r²SCAN-D4/SMD//B3LYP-D4 predicts that the aqueous cleavage of the Si-N bond of Si(OH)2-NH in the ring Si(OH)2NH(SiH2NH)2 (a cluster model of silicon nitride) by F⁻ (3 further explicit waters, etchant at 1 mol/L, associative path) (remark: this method missed its lab check; in ωB97M-V/SMD it lies below a neighboring minimum, so is no barrier from that side) has a ΔG‡ for Si-N cleavage with H transfer via TS3 measured from the separated reactants at 25 °C of 49.3 kJ mol⁻¹. PBE0-D3(BJ)/SMD//B3LYP-D4 gives aqueous-phase Si–N bond breaking by HF in silicon nitride modeled by the Si(NHSiH3)F2-NHSiH3 cluster (3 further explicit waters, etchant at 1 mol/L, associative path) (remark: this method missed its lab check; no saddle was found, so a constrained structure stands in for it) a G(TS3, Si-N breaking) − ΣG(isolated reactants) at 25 °C of 9.0 kJ mol⁻¹. ωB97M-V/SMD//B3LYP-D4 gives the combined attack of HF(aq) and H3O⁺(aq) that cleaves the Si–N bond in silicon nitride modeled as the cluster Si(NHSiH3)(OH)2-NHSiH3 (3 further explicit waters, etchant at 1 mol/L, its parts already together, associative path) (remark: this method missed its lab check; no saddle was found, so a constrained structure stands in for it) a G(TS3, Si-N breaking) − ΣG(isolated reactants) at 25 °C of -10.7 kJ mol⁻¹. LC-ωPBE-D3(BJ)/SMD//B3LYP-D4 predicts that the aqueous cleavage of the Si-O bond of Si(OPO(OH)2)(OSiH3)2-OSiH3 (a cluster model of SiO2) by water (3 further explicit waters, in pure water, associative path) (remark: this method missed its lab check; in ωB97M-V/SMD it lies below a neighboring minimum, so is no barrier from that side) has a ΔG(TS3, H transfer) vs. separated reactants at 25 °C of 32.1 kJ mol⁻¹. PBE0-D3(BJ)/SMD//B3LYP-D4 predicts that rupture of the Ga–As bond of Ga(OH)2(H2O)-AsH2 (a molecular model of GaAs) on attack by acetic acid in water (3 further explicit waters, etchant at 1 mol/L, a path on which the metal first binds the new group) (remark: this method missed its lab check; in ωB97M-V/SMD it lies below a neighboring minimum, so is no barrier from that side; includes the metal's uptake of water; the metal may hold too few waters) has a G(TS3, Ga-As breaking) − ΣG(isolated reactants) at 25 °C of 10.6 kJ mol⁻¹. LC-ωPBE-D3(BJ)/SMD//B3LYP-D4 gives the cleavage of the In–Sb bond by HF in water for the InCl2(H2O)-SbH2 cluster model of InSb (3 further explicit waters, etchant at 1 mol/L, a path on which the metal first binds the new group) (remark: this method missed its lab check; the vibrations don't confirm a saddle; includes the metal's uptake of water; the metal may hold too few waters) a G(TS3, In-Sb breaking) − ΣG(isolated reactants) at 25 °C of 42.8 kJ mol⁻¹. ωB97M-V/SMD//B3LYP-D4 gives the Si-N bond-breaking reaction in wet etching of silicon nitride by aqueous F⁻ (cluster model Si(NH2)F2-N(SiH3)2) (3 further explicit waters, etchant at 1 mol/L, associative path) (remark: this method missed its lab check; in ωB97M-V/SMD it lies below a neighboring minimum, so is no barrier from that side) a ΔG(TS3, H transfer) vs. separated reactants at 25 °C of 15.5 kJ mol⁻¹. PBE0-D3(BJ)/SMD//B3LYP-D4 gives the aqueous cleavage of the Zn-O bond of Zn(OH)(H2O)2-OGa(OH)2(H2O) (a cluster model of an oxide of In, Ga, Zn or Sn, such as IGZO or ITO) by oxalic acid (3 further explicit waters, etchant at 1 mol/L, a path on which the metal first binds the new group) (remark: this method missed its lab check; in ωB97M-V/SMD it lies below a neighboring minimum, so is no barrier from that side; a structure keeps a stray imaginary mode; includes the metal's uptake of water; the metal may hold too few waters; forms with a further bridge, which can be much lower, were left out) a ΔG(TS3, H transfer) vs. separated reactants at 25 °C of -65.1 kJ mol⁻¹. r²SCAN-D4/SMD//B3LYP-D4 predicts that the reaction of the SiO2 model cluster Si(OH)F2-OSiH3 with HF2⁻ and NH4⁺ in water that breaks the Si–O bond (3 further explicit waters, etchant at 1 mol/L, its parts already together, associative path) (remark: this method missed its lab check; in ωB97M-V/SMD it lies below a neighboring minimum, so is no barrier from that side) has a Gibbs free energy of TS3 (2 H transfers) relative to the separated reactants at 25 °C of -6.3 kJ mol⁻¹ and a relative Gibbs energy of TS4 (hydrogen transfer, 25 °C, separated reactants taken as zero) of -5.3 kJ mol⁻¹. PBE0-D3(BJ)/SMD//B3LYP-D4 gives aqueous-phase Si–O bond scission by HF in the Si model cluster SiH2(SiH3)-OH (3 further explicit waters, etchant at 1 mol/L, associative path) (remark: this method missed its lab check; no saddle was found, so a constrained structure stands in for it) a G(TS3, Si-O breaking) − ΣG(isolated reactants) at 25 °C of 19.7 kJ mol⁻¹. DLPNO-CCSD(T)/CBS//B3LYP-D4 plus ωB97M-V/SMD solvation gives the cleavage of the Si–O bond by HF in water for the SiF3-OSiH3 cluster model of SiO2 (3 further explicit waters, etchant at 1 mol/L, associative path) (remark: this method missed its lab check; in ωB97M-V/SMD it lies below a neighboring minimum, so is no barrier from that side) a ΔG(TS3, H transfer) vs. separated reactants at 25 °C of 19.4 kJ mol⁻¹. ωB97M-V/SMD//B3LYP-D4 predicts that the aqueous cleavage of the Si-Si bond of SiH2(OH)-Si(SiH3)2GeH3 (a cluster model of SiGe) by HF (3 further explicit waters, etchant at 1 mol/L, associative path) (remark: this method missed its lab check; in ωB97M-V/SMD it lies below a neighboring minimum, so is no barrier from that side) has a ΔG(TS3, H transfer) vs. separated reactants at 25 °C of 41.8 kJ mol⁻¹. PBE0-D3(BJ)/SMD//B3LYP-D4 predicts that the silicon nitride wet-etch step in which aqueous F⁻ with NH4⁺ breaks the Si-N bond of the model cluster Si(OH)3-NHSiH3 (3 further explicit waters, etchant at 1 mol/L, its parts already together, associative path) (remark: this method missed its lab check; in ωB97M-V/SMD it lies below a neighboring minimum, so is no barrier from that side) has a ΔG‡ for Si-N cleavage with H transfer via TS3 measured from the separated reactants at 25 °C of 19.3 kJ mol⁻¹. LC-ωPBE-D3(BJ)/SMD//B3LYP-D4 gives the aqueous cleavage of the Si-O bond of SiF2-O in the ring SiF2O(SiH2O)3 (a cluster model of SiO2) by HF2⁻ (3 further explicit waters, etchant at 1 mol/L, associative path) (remark: this method missed its lab check; in ωB97M-V/SMD it lies below a neighboring minimum, so is no barrier from that side) a ΔG(TS3, H transfer) vs. separated reactants at 25 °C of -7.1 kJ mol⁻¹. LC-ωPBE-D3(BJ)/SMD//B3LYP-D4 predicts that the aqueous-phase attack of the OH⁻ ion that cleaves the Si–N bond of Si(NHSiH3)2(NH2)-NHSiH3 (a cluster representing silicon nitride) (3 further explicit waters, etchant at 1 mol/L, associative path) (remark: this method missed its lab check; in ωB97M-V/SMD it lies below a neighboring minimum, so is no barrier from that side) has a G(TS3, Si-N breaking) − ΣG(isolated reactants) at 25 °C of 57.5 kJ mol⁻¹. LC-ωPBE-D3(BJ)/SMD//B3LYP-D4 predicts that the aqueous cleavage of the Sb-O bond of Sb(OH)2-OSb(OH)2 (a cluster model of the native oxide of a III-V compound of Sb) by HF (3 further explicit waters, etchant at 1 mol/L, associative path) (remark: this method missed its lab check; no saddle was found, so a constrained structure stands in for it) has a G(TS3, Sb-O breaking) − ΣG(isolated reactants) at 25 °C of 8.2 kJ mol⁻¹. LC-ωPBE-D3(BJ)/SMD//B3LYP-D4 gives the aqueous cleavage of the Hf-O bond of Hf(OH)3-OY(OH)2(H2O) (a cluster model of doped or mixed HfO2) by HF2⁻ (3 further explicit waters, etchant at 1 mol/L, a path on which the metal first binds the new group) (remark: this method missed its lab check; no saddle was found, so a constrained structure stands in for it; includes the metal's uptake of water; the metal may hold too few waters; forms with a further bridge, which can be much lower, were left out) a G(TS3, Hf-O breaking) − ΣG(isolated reactants) at 25 °C of -93.6 kJ mol⁻¹. ωB97M-V/SMD//B3LYP-D4 predicts that the Si-N bond-breaking reaction in wet etching of silicon nitride by aqueous F⁻ (cluster model SiF3-NH2) (3 further explicit waters, etchant at 1 mol/L, associative path) (remark: this method missed its lab check; in ωB97M-V/SMD it lies below a neighboring minimum, so is no barrier from that side) has a Gibbs free energy of TS3 (2 H transfers) relative to the separated reactants at 25 °C of 7.9 kJ mol⁻¹. LC-ωPBE-D3(BJ)/SMD//B3LYP-D4 predicts that the aqueous cleavage of the Si-N bond of Si(NH2)3-NHSiH3 (a cluster model of silicon nitride) by water (helped by NH4⁺) (3 further explicit waters, etchant at 1 mol/L, associative path) (remark: this method missed its lab check; in ωB97M-V/SMD it lies below a neighboring minimum, so is no barrier from that side) has a ΔG(TS3, H transfer) vs. separated reactants at 25 °C of -25.3 kJ mol⁻¹. ωB97M-V/C-PCM//B3LYP-D4 gives the aqueous hydrolysis of the Si-N bond of Si(NH2)2(OH)-NHSiH3 (Si3N4 cluster model) assisted by F⁻ (3 further explicit waters, etchant at 1 mol/L, associative path) (remark: this method missed its lab check; in ωB97M-V/SMD it lies below a neighboring minimum, so is no barrier from that side) a ΔG(TS3, H transfer) vs. separated reactants at 25 °C of 62.0 kJ mol⁻¹ and a relative Gibbs energy of TS4 (hydrogen transfer, 25 °C, separated reactants taken as zero) of 61.5 kJ mol⁻¹. ωB97M-V/C-PCM//B3LYP-D4 predicts that Si–N bond cleavage in the silicon nitride cluster model Si(NH2)2F-NHSiH3 by two HF molecules in aqueous solution (3 further explicit waters, etchant at 1 mol/L, its parts already together, associative path) (remark: this method missed its lab check; in ωB97M-V/SMD it lies below a neighboring minimum, so is no barrier from that side) has a relative Gibbs energy of the third transition state (Si-F bond formation, 25 °C, separated reactants = 0) of -46.6 kJ mol⁻¹. LC-ωPBE-D3(BJ)/SMD//B3LYP-D4 predicts that the cleavage of the Y–O bond by H3PO4 in water for the Y(OH)F(H2O)-OY(OH)2(H2O) cluster model of Y2O3 (3 further explicit waters, etchant at 1 mol/L, a path on which the metal first binds the new group) (remark: this method missed its lab check; in ωB97M-V/SMD it lies below a neighboring minimum, so is no barrier from that side; includes the metal's uptake of water; the metal may hold too few waters; forms with a further bridge, which can be much lower, were left out) has a ΔG(TS3, H transfer) vs. separated reactants at 25 °C of -148.2 kJ mol⁻¹. LC-ωPBE-D3(BJ)/SMD//B3LYP-D4 predicts that the reaction of the HF2⁻ anion with Ga(OH)2(H2O)–AsH2 (model compound for GaAs) that cleaves the Ga–As linkage in water (3 further explicit waters, etchant at 1 mol/L, a path on which the metal first binds the new group) (remark: this method missed its lab check; in ωB97M-V/SMD it lies below a neighboring minimum, so is no barrier from that side; the vibrations don't confirm a saddle; includes the metal's uptake of water; the metal may hold too few waters) has a G(TS3, Ga-As breaking) − ΣG(isolated reactants) at 25 °C of 6.5 kJ mol⁻¹. ωB97M-V/C-PCM//B3LYP-D4 gives the splitting of the Ge-H bond of the SiGe model compound Ge(SiH3)(OH)2-H by the F⁻ anion in water (3 further explicit waters, etchant at 1 mol/L, associative path) (remark: this method missed its lab check; in ωB97M-V/SMD it lies below a neighboring minimum, so is no barrier from that side) a ΔG(TS3, H transfer) vs. separated reactants at 25 °C of 123.7 kJ mol⁻¹.